Q: What does rev-vdW-DF2//r²SCAN+rVV10 give for the reaction Sn* + DME(g) → Sn(DME)* (DME = 1,2-dimethoxyethane) at a top Sn atom (originally bonded to 5 O and 1 F) on fluorinated rutile SnO2(110), with 9.3 F per nm² (1.29 nm² cell) (remark: not checked against measurements; a state may be metastable; sensitive to the slab's thickness)?
A: The reaction energy for uptake of the ligand is 0.76 eV.

Q: What does ωB97M-V//r²SCAN+rVV10 give for the reaction Cu(PMe3)* + PMe3(g) → Cu(PMe3)2* at a top Cu atom (originally bonded to 3 Br) on CuBr(110) (1.78 nm² slab cell) (remark: not checked against measurements; a state may be metastable; the whole slab distorted, so it may not be the real surface)?
A: The reaction energy for uptake of the ligand is -1.03 eV.

Task: estimate the HSE06-D3(BJ)//r²SCAN+rVV10 result for the reaction Zr(C2H5)* + F* + Zn(C2H5)2(g) → Zr(C2H5)2* + ZnF(C2H5)(g) at a top Zr atom (originally bonded to 6 F) on ZrF4 in the amorphous phase (1.39 nm² slab cell) (remark: not checked against measurements; one site of one small amorphous model).
Answer: reaction energy for uptake of the ligand 1.24 eV

Q: What does HSE06-D3(BJ)//r²SCAN+rVV10 give for the reaction Zn* + F* + SiCl4(g) → ZnCl* + SiFCl3(g) at a top Zn atom (originally bonded to 5 F) on ZnF2(101) (1.32 nm² slab cell) (remark: not checked against measurements)?
A: The reaction energy for uptake of the ligand is -0.93 eV.

Q: What does RPBE//r²SCAN+rVV10 give for the reaction Y* + CH3OH(g) → Y(OCH3)* + H* (on O) at a top Y atom (originally bonded to 5 O) on bare bixbyite Y2O3(111) (1.94 nm² cell) (remark: not checked against measurements; a state may be metastable)?
A: The reaction energy for uptake of the ligand is -1.56 eV.

Task: estimate the r²SCAN+rVV10 result for the reaction Al* + CH3CN(g) → Al(CH3CN)* at the added Al atom (originally bonded to 5 F) on α-AlF3(01-12) plus one AlF3 unit (1.92 nm² slab cell) (remark: not checked against measurements; a state may be metastable).
Answer: reaction energy for uptake of the ligand -0.81 eV

Q: What does rev-vdW-DF2//r²SCAN+rVV10 give for the reaction ZrH* + F* + SiH4(g) → ZrH2* + SiH3F(g) at a top Zr atom (originally bonded to 6 F; already out on the surface, 6.4 Å from its lattice site) on fluorinated monoclinic ZrO2(-111) surface at a F coverage of 18.0 nm⁻² (surface: rebuilt, cell area: 1.33 nm²) (remark: not checked against measurements; includes a rearrangement of the surface; the surface has many rebuilt forms, and lower ones may exist; the surface is metastable, as it has a lower form)?
A: The reaction energy for uptake of the ligand is 0.62 eV.

Task: estimate the RPBE//r²SCAN+rVV10 result for the reaction Pd* + NMe3(g) → Pd(NMe3)* at a top Pd atom (originally bonded to 4 Cl) on α-PdCl2(110) (1.55 nm² cell) (remark: not checked against measurements; a state may be metastable).
Answer: reaction energy for uptake of the ligand 0.06 eV

Task: estimate the rev-vdW-DF2//r²SCAN+rVV10 result for the reaction Ti(dmae)2* + Hdmae(g) → Ti(dmae)3* + H* (on O) (dmae = 2-dimethylaminoethoxide) at a top Ti atom (originally bonded to 5 O) on pristine rutile TiO2(110) (1.15 nm² slab cell) (remark: not checked against measurements; a state may be metastable; crowded by its periodic images; sensitive to the slab's thickness).
Answer: reaction energy for uptake of the ligand -1.20 eV

Q: What does r²SCAN+rVV10 give for the reaction Al(OiPr)2* + iPrOH(g) → Al(OiPr)3* + H* (on O) at a top Al atom (originally bonded to 3 O) on bare α-Al2O3(0001) (1.37 nm² cell) (remark: not checked against measurements)?
A: The reaction energy for uptake of the ligand is -3.48 eV.

Task: estimate the HSE06-D3(BJ)//r²SCAN+rVV10 result for the reaction Sc(SCH3)* + F* + CH3SH(g) → Sc(SCH3)2* + HF(g) at a top Sc atom (originally bonded to 5 F) on ScF3(100) surface at its five-coordinated site (1.62 nm² slab cell) (remark: not checked against measurements; a state may be metastable; includes a rearrangement of the surface).
Answer: reaction energy for uptake of the ligand 0.77 eV

Q: What does HSE06-D3(BJ)//r²SCAN+rVV10 give for the reaction La(CF3COO)* + F* + CF3COOH(g) → La(CF3COO)2* + HF(g) at a top La atom (originally bonded to 9 F) on LaF3(0001) (1.33 nm² slab cell) (remark: not checked against measurements)?
A: The reaction energy for uptake of the ligand is -0.36 eV.

Q: What does rev-vdW-DF2//r²SCAN+rVV10 give for the reaction CaBr* + F* + HBr(g) → CaBr2* + HF(g) at a top Ca atom (originally bonded to 7 F) on CaF2(111) (1.52 nm² slab cell) (remark: not checked against measurements; a state may be metastable)?
A: The reaction energy for uptake of the ligand is -0.03 eV.

Q: What does r²SCAN+rVV10 give for the reaction ZrI3* + F* + SiI4(g) → ZrI4* + SiFI3(g) at the added Zr atom (originally bonded to 6 F) on β-ZrF4(100) decorated with a single ZrF4 unit (1.54 nm² slab cell) (remark: not checked against measurements)?
A: The reaction energy for uptake of the ligand is 0.31 eV.

Q: What does RPBE//r²SCAN+rVV10 give for the reaction Sn* + F* + CF3COOH(g) → Sn(CF3COO)* + HF(g) at a top Sn atom (originally bonded to 6 F) on SnF4(001) (1.65 nm² slab cell) (remark: not checked against measurements)?
A: The reaction energy for uptake of the ligand is 0.54 eV.

Task: estimate the r²SCAN+rVV10 result for the reaction Ni* + F* + SiH4(g) → NiH* + SiH3F(g) at a top Ni atom (originally bonded to 5 F) on NiF2(110) (1.20 nm² slab cell) (remark: not checked against measurements).
Answer: reaction energy for uptake of the ligand -0.03 eV

Q: What does r²SCAN+rVV10 give for the reaction Fe(py)* + pyridine(g) → Fe(py)2* (py = pyridine) at a top Fe atom (originally bonded to 5 Cl) on FeCl2(10-14) (1.50 nm² slab cell) (remark: not checked against measurements)?
A: The reaction energy for uptake of the ligand is -0.56 eV.

Task: estimate the RPBE//r²SCAN+rVV10 result for the reaction Cr(acac)2* + F* + Hacac(g) → Cr(acac)3* + HF(g) at a top Cr atom (originally bonded to 5 F) on CrF3(01-12) surface at its five-coordinated site (1.27 nm² slab cell) (remark: not checked against measurements; a state may be metastable; crowded by its periodic images; its electronic state is in doubt).
Answer: reaction energy for uptake of the ligand 1.28 eV

Q: What does RPBE//r²SCAN+rVV10 give for the reaction Co* + NMe3(g) → Co(NMe3)* at the added Co atom (originally bonded to 4 Cl) on CoCl2 (10-14) with one CoCl2 unit added (1.49 nm² slab cell) (remark: not checked against measurements; its electronic state is in doubt)?
A: The reaction energy for uptake of the ligand is -1.01 eV.

Task: estimate the HSE06-D3(BJ)//r²SCAN+rVV10 result for the reaction Si* + F* + Htfac(g) → Si(tfac)* + HF(g) (tfac = trifluoroacetylacetonate) at a top Si atom (originally bonded to 3 N and 1 F) on (0001) surface of β-Si3N4 covered with 6.0 F/nm² and 6.0 NH/nm² (1.50 nm² slab cell) (remark: not checked against measurements).
Answer: reaction energy for uptake of the ligand 0.49 eV

Task: estimate the r²SCAN+rVV10 result for the reaction Ga(hfac)2* + F* + Hhfac(g) → Ga(hfac)3* + HF(g) at a top Ga atom (originally bonded to 6 F) on GaF3 (01-12) facet at its site of sixfold coordination (2.01 nm² slab cell) (remark: not checked against measurements; a state may be metastable).
Answer: reaction energy for uptake of the ligand 1.30 eV

Q: What does r²SCAN+rVV10 give for the reaction Hf* + F* + Si(CH3)3(OCH3)(g) → Hf(OCH3)* + SiF(CH3)3(g) at the added Hf atom (originally bonded to 6 F) on HfF4 (100) with one HfF4 unit added (1.52 nm² slab cell) (remark: not checked against measurements)?
A: The reaction energy for uptake of the ligand is -0.57 eV.

Task: estimate the RPBE//r²SCAN+rVV10 result for the reaction GaCl3* + TMEDA(g) → GaCl3(TMEDA)* (TMEDA = tetramethylethylenediamine) at a top Ga atom (originally bonded to 3 O) on bare (010) surface of β-Ga2O3 (1.37 nm² slab cell) (remark: not checked against measurements; a state may be metastable; the surface is metastable, as it has a lower form).
Answer: reaction energy for uptake of the ligand 0.66 eV